First-principles data

- a-InGaZnO₄ (cooling rate 3 K/ps), Ga atom (bonded to 4 O; 3.62 Å from the defect) at an O vacancy holding one H (charge +1; as H on metal; the missing O was bonded to 3 In; nearest metals In at 1.9 Å, In at 2.2 Å, In at 2.3 Å, Ga at 2.9 Å and Ga at 3.5 Å): LAK on r²SCAN geometries (remark: such values missed their lab check; a learned potential made the glass; the sign means little, as η is near 1) quadrupole coupling C_Q of ⁷¹Ga -22.1 MHz